Computed values

Calculations on Cs3Y3HgCd2Se9 (Cmcm) with r2SCAN yield an electronic permittivity by r2SCAN of 5.25.